amorphous phase of La2Si2O7, reaction La-O + H2 → La-H + H-O of one molecule with one La-O bond, at one 2.53 Å bond picked as typical, with the attacked La bonded to 8 O, and the leaving O to 4 La at angles of 93°, 103° and 111° to the bond, with the molecule beside it, before it reacts
functional: r2SCAN+rVV10
remark: a learned potential made the glass; other bonds change too
Bader charge on La at the site of attack: 2.21 e
Bader charge q(O) of the leaving atom: -1.33 e
QTAIM charge of the molecule's attacking H atom: 0.00 e
Bader effective charge of the H atom that undergoes transfer: -0.02 e